Task: estimate the HSE06 + Boltzmann transport with a constant mean free path result for cubic Al3Zr (relaxed using the r2SCAN functional) (remark: the same calculation in r2SCAN missed its lab check).
Answer: nH(295 K) from the magnitude of the mean Hall coefficient 2.54 ×10²² cm⁻³ and Hall mobility per nanometre of carrier mean free path (T = 295 K) 2.50 cm² V⁻¹ s⁻¹

Task: estimate the PBEsol + Boltzmann transport with a constant mean free path result for La2CuGe6 in #38 (r2SCAN cell and atomic positions, with c > a > b) (remark: the same calculation in r2SCAN missed its lab check; so anisotropic that a polycrystal's value can lie far from the mean).
Answer: nH(295 K) from the magnitude of the mean Hall coefficient 0.665 ×10²² cm⁻³ and Hall mobility per nanometre of carrier mean free path (T = 295 K) 3.71 cm² V⁻¹ s⁻¹

Q: What does LAK + Boltzmann transport with a constant mean free path give for Ca in Im-3m (r2SCAN structure) (remark: the same calculation in r2SCAN missed its lab check; the lattice has imaginary phonons at 295 K in one or more functionals)?
A: The nH(295 K) from the magnitude of the mean Hall coefficient is 4.81 ×10²² cm⁻³ and the Hall mobility per nanometre of carrier mean free path (T = 295 K) is 1.21 cm² V⁻¹ s⁻¹.

Q: What does r2SCAN+SOC + Boltzmann transport with a constant mean free path give for Pd2As in #189 (relaxed using the r2SCAN functional) (remark: the same calculation in r2SCAN missed its lab check)?
A: The nH(295 K) from the magnitude of the mean Hall coefficient is 18.7 ×10²² cm⁻³ and the Hall mobility per nanometre of carrier mean free path (T = 295 K) is 0.223 cm² V⁻¹ s⁻¹.

Task: estimate the LAK + Boltzmann transport with a constant mean free path result for Cu5Sn2Te7 in #5 (r²SCAN geometry, b < c < a setting) (remark: the same calculation in r2SCAN missed its lab check; without dispersion, so weakly bound layers or chains may lie too far apart).
Answer: nH(295 K) from the magnitude of the mean Hall coefficient 0.375 ×10²² cm⁻³ and Hall mobility per nanometre of carrier mean free path (T = 295 K) 3.79 cm² V⁻¹ s⁻¹

Task: estimate the LAK + Boltzmann transport with a constant mean free path result for YAgSi in P-62m (r2SCAN structure) (remark: the same calculation in r2SCAN missed its lab check; so anisotropic that a polycrystal's value can lie far from the mean).
Answer: nH(295 K) from the magnitude of the mean Hall coefficient 0.724 ×10²² cm⁻³ and Hall mobility per nanometre of carrier mean free path (T = 295 K) 0.815 cm² V⁻¹ s⁻¹

Task: estimate the PBEsol + Boltzmann transport with a constant mean free path result for Hf3Au2Al in #227 (relaxed using the r2SCAN functional) (remark: the same calculation in r2SCAN missed its lab check).
Answer: nH(295 K) from the magnitude of the mean Hall coefficient 0.982 ×10²² cm⁻³ and Hall mobility per nanometre of carrier mean free path (T = 295 K) 2.08 cm² V⁻¹ s⁻¹

Q: What does LAK + Boltzmann transport with a constant mean free path give for Hf3AlN in #63 (structure optimized with r2SCAN, axes chosen so that b > c > a) (remark: the same calculation in r2SCAN missed its lab check; so anisotropic that a polycrystal's value can lie far from the mean)?
A: The nH(295 K) from the magnitude of the mean Hall coefficient is 1.25 ×10²² cm⁻³ and the Hall mobility per nanometre of carrier mean free path (T = 295 K) is 3.23 cm² V⁻¹ s⁻¹.

Q: What does PBEsol + Boltzmann transport with a constant mean free path give for Ru2P in #62 (r2SCAN cell and atomic positions, with c > a > b) (remark: the same calculation in r2SCAN missed its lab check)?
A: The nH(295 K) from the magnitude of the mean Hall coefficient is 3.24 ×10²² cm⁻³ and the Hall mobility per nanometre of carrier mean free path (T = 295 K) is 1.00 cm² V⁻¹ s⁻¹.

Task: estimate the LAK + Boltzmann transport with a constant mean free path result for Ta3Ru5B2 in #127 (relaxed using the r2SCAN functional) (remark: the same calculation in r2SCAN missed its lab check; so anisotropic that a polycrystal's value can lie far from the mean).
Answer: nH(295 K) from the magnitude of the mean Hall coefficient 0.256 ×10²² cm⁻³

Q: What does LAK + Boltzmann transport with a constant mean free path give for Hf2In5 in P4/mbm (r2SCAN structure) (remark: the same calculation in r2SCAN missed its lab check; so anisotropic that a polycrystal's value can lie far from the mean)?
A: The nH(295 K) from the magnitude of the mean Hall coefficient is 0.874 ×10²² cm⁻³ and the Hall mobility per nanometre of carrier mean free path (T = 295 K) is 3.28 cm² V⁻¹ s⁻¹.

Task: estimate the HSE06 + Boltzmann transport with a constant mean free path result for AlB2 in #191 (relaxed using the r2SCAN functional) (remark: the same calculation in r2SCAN missed its lab check).
Answer: nH(295 K) from the magnitude of the mean Hall coefficient 4.72 ×10²² cm⁻³ and Hall mobility per nanometre of carrier mean free path (T = 295 K) 1.44 cm² V⁻¹ s⁻¹

Task: estimate the r2SCAN+SOC + Boltzmann transport with a constant mean free path result for Chevrel-phase NaMo6Se8 (relaxed using the r2SCAN functional) (remark: the same calculation in r2SCAN missed its lab check).
Answer: nH(295 K) from the magnitude of the mean Hall coefficient 0.492 ×10²² cm⁻³ and Hall mobility per nanometre of carrier mean free path (T = 295 K) 2.59 cm² V⁻¹ s⁻¹

Q: What does PBEsol + Boltzmann transport with a constant mean free path give for Mg3Pd in #185 (relaxed using the r2SCAN functional) (remark: the same calculation in r2SCAN missed its lab check)?
A: The nH(295 K) from the magnitude of the mean Hall coefficient is 23.5 ×10²² cm⁻³ and the Hall mobility per nanometre of carrier mean free path (T = 295 K) is 0.218 cm² V⁻¹ s⁻¹.

Task: estimate the HSE06 + Boltzmann transport with a constant mean free path result for LaGa6 in #125 (relaxed using the r2SCAN functional) (remark: the same calculation in r2SCAN missed its lab check; so anisotropic that a polycrystal's value can lie far from the mean).
Answer: nH(295 K) from the magnitude of the mean Hall coefficient 0.568 ×10²² cm⁻³ and Hall mobility per nanometre of carrier mean free path (T = 295 K) 3.54 cm² V⁻¹ s⁻¹

Task: estimate the r2SCAN+SOC + Boltzmann transport with a constant mean free path result for Pt2Te3 in #166 (relaxed using the r2SCAN functional) (remark: the same calculation in r2SCAN missed its lab check; without dispersion, so weakly bound layers or chains may lie too far apart; so anisotropic that a polycrystal's value can lie far from the mean).
Answer: nH(295 K) from the magnitude of the mean Hall coefficient 0.855 ×10²² cm⁻³ and Hall mobility per nanometre of carrier mean free path (T = 295 K) 2.28 cm² V⁻¹ s⁻¹

Q: What does LAK + Boltzmann transport with a constant mean free path give for YZn5 in #191 (relaxed using the r2SCAN functional) (remark: the same calculation in r2SCAN missed its lab check)?
A: The nH(295 K) from the magnitude of the mean Hall coefficient is 3.09 ×10²² cm⁻³ and the Hall mobility per nanometre of carrier mean free path (T = 295 K) is 1.43 cm² V⁻¹ s⁻¹.

Task: estimate the r2SCAN+SOC + Boltzmann transport with a constant mean free path result for LaIr2Si2 in P4/nmm (r2SCAN structure) (remark: the same calculation in r2SCAN missed its lab check; so anisotropic that a polycrystal's value can lie far from the mean).
Answer: nH(295 K) from the magnitude of the mean Hall coefficient 4.07 ×10²² cm⁻³ and Hall mobility per nanometre of carrier mean free path (T = 295 K) 0.933 cm² V⁻¹ s⁻¹

Q: What does PBEsol + Boltzmann transport with a constant mean free path give for TlSr2CaCu2O7 in P4/mmm (r2SCAN structure) (remark: the same calculation in r2SCAN missed its lab check; so anisotropic that a polycrystal's value can lie far from the mean)?
A: The nH(295 K) from the magnitude of the mean Hall coefficient is 1.01 ×10²² cm⁻³ and the Hall mobility per nanometre of carrier mean free path (T = 295 K) is 1.67 cm² V⁻¹ s⁻¹.

Task: estimate the r2SCAN + Boltzmann transport with a constant mean free path result for AgCuO2 in #12 (r²SCAN geometry, b < c < a setting) (remark: this method missed its lab check; its Fermi surface is small, so slight doping could change this greatly; it has a gap, or nearly one, in some functional, so may be no metal; the lattice has imaginary phonons at 295 K in one or more functionals; the bands' parts of the mean Hall coefficient nearly cancel, so unequal scattering could change even its sign; so anisotropic that a polycrystal's value can lie far from the mean).
Answer: nH(295 K) from the magnitude of the mean Hall coefficient 0.288 ×10²² cm⁻³ and Hall mobility per nanometre of carrier mean free path (T = 295 K) 1.27 cm² V⁻¹ s⁻¹

Task: estimate the HSE06 + Boltzmann transport with a constant mean free path result for vulcanite CuTe (relaxed using the r2SCAN functional, a the shortest axis and c the longest) (remark: the same calculation in r2SCAN missed its lab check; without dispersion, so weakly bound layers or chains may lie too far apart; the lattice has imaginary phonons at 295 K in one or more functionals; so anisotropic that a polycrystal's value can lie far from the mean; numerically unsure, as it hardly conducts in one direction).
Answer: nH(295 K) from the magnitude of the mean Hall coefficient 9.14 ×10²² cm⁻³

Task: estimate the HSE06 + Boltzmann transport with a constant mean free path result for KHg in #2 (relaxed using the r2SCAN functional, a the shortest axis and c the longest) (remark: the same calculation in r2SCAN missed its lab check; so anisotropic that a polycrystal's value can lie far from the mean).
Answer: nH(295 K) from the magnitude of the mean Hall coefficient 1.89 ×10²² cm⁻³ and Hall mobility per nanometre of carrier mean free path (T = 295 K) 0.807 cm² V⁻¹ s⁻¹

Task: estimate the r2SCAN + Boltzmann transport with a constant mean free path result for La2AuP2O in #12 (r²SCAN geometry, b < c < a setting) (remark: this method missed its lab check; its Fermi surface is small, so slight doping could change this greatly; it has a gap, or nearly one, in some functional, so may be no metal; the bands' parts of the mean Hall coefficient nearly cancel, so unequal scattering could change even its sign; so anisotropic that a polycrystal's value can lie far from the mean).
Answer: nH(295 K) from the magnitude of the mean Hall coefficient 0.0206 ×10²² cm⁻³ and Hall mobility per nanometre of carrier mean free path (T = 295 K) 4.97 cm² V⁻¹ s⁻¹

Task: estimate the r2SCAN + Boltzmann transport with a constant mean free path result for Nb5Ga13 in #65 (geometry optimized at the r²SCAN level, axis convention c < a < b) (remark: this method missed its lab check; so anisotropic that a polycrystal's value can lie far from the mean).
Answer: nH(295 K) from the magnitude of the mean Hall coefficient 0.785 ×10²² cm⁻³ and Hall mobility per nanometre of carrier mean free path (T = 295 K) 2.84 cm² V⁻¹ s⁻¹

Task: estimate the PBEsol + Boltzmann transport with a constant mean free path result for MnP-type ZrTe (r²SCAN geometry, b < c < a setting) (remark: the same calculation in r2SCAN missed its lab check).
Answer: nH(295 K) from the magnitude of the mean Hall coefficient 0.614 ×10²² cm⁻³ and Hall mobility per nanometre of carrier mean free path (T = 295 K) 2.79 cm² V⁻¹ s⁻¹

Task: estimate the r2SCAN+SOC + Boltzmann transport with a constant mean free path result for Ca5Pd2 in #15 (r²SCAN geometry, b < c < a setting) (remark: the same calculation in r2SCAN missed its lab check).
Answer: nH(295 K) from the magnitude of the mean Hall coefficient 1.74 ×10²² cm⁻³ and Hall mobility per nanometre of carrier mean free path (T = 295 K) 1.33 cm² V⁻¹ s⁻¹

Q: What does LAK + Boltzmann transport with a constant mean free path give for cubic Laves phase CaPd2 (relaxed using the r2SCAN functional) (remark: the same calculation in r2SCAN missed its lab check)?
A: The nH(295 K) from the magnitude of the mean Hall coefficient is 2.11 ×10²² cm⁻³ and the Hall mobility per nanometre of carrier mean free path (T = 295 K) is 1.59 cm² V⁻¹ s⁻¹.

Task: estimate the HSE06 + Boltzmann transport with a constant mean free path result for Li2Sb in #190 (relaxed using the r2SCAN functional) (remark: the same calculation in r2SCAN missed its lab check; this method found a gap on its coarse mesh, which may be false; may not be converged; so anisotropic that a polycrystal's value can lie far from the mean).
Answer: nH(295 K) from the magnitude of the mean Hall coefficient 1.23 ×10²² cm⁻³ and Hall mobility per nanometre of carrier mean free path (T = 295 K) 0.881 cm² V⁻¹ s⁻¹

Task: estimate the HSE06 + Boltzmann transport with a constant mean free path result for Li3Tl in #225 (relaxed using the r2SCAN functional) (remark: the same calculation in r2SCAN missed its lab check).
Answer: nH(295 K) from the magnitude of the mean Hall coefficient 10.0 ×10²² cm⁻³ and Hall mobility per nanometre of carrier mean free path (T = 295 K) 0.605 cm² V⁻¹ s⁻¹

Task: estimate the PBEsol + Boltzmann transport with a constant mean free path result for Ta3B4 in #71 (relaxed using the r2SCAN functional, a the shortest axis and c the longest) (remark: the same calculation in r2SCAN missed its lab check).
Answer: nH(295 K) from the magnitude of the mean Hall coefficient 4.83 ×10²² cm⁻³ and Hall mobility per nanometre of carrier mean free path (T = 295 K) 1.24 cm² V⁻¹ s⁻¹

Task: estimate the r2SCAN + Boltzmann transport with a constant mean free path result for HfPtAl in #189 (relaxed using the r2SCAN functional) (remark: this method missed its lab check; so anisotropic that a polycrystal's value can lie far from the mean).
Answer: nH(295 K) from the magnitude of the mean Hall coefficient 1.28 ×10²² cm⁻³ and Hall mobility per nanometre of carrier mean free path (T = 295 K) 3.06 cm² V⁻¹ s⁻¹

Q: What does LAK + Boltzmann transport with a constant mean free path give for Ba5Ga5Sn in #187 (relaxed using the r2SCAN functional) (remark: the same calculation in r2SCAN missed its lab check; may not be converged)?
A: The nH(295 K) from the magnitude of the mean Hall coefficient is 0.704 ×10²² cm⁻³ and the Hall mobility per nanometre of carrier mean free path (T = 295 K) is 2.32 cm² V⁻¹ s⁻¹.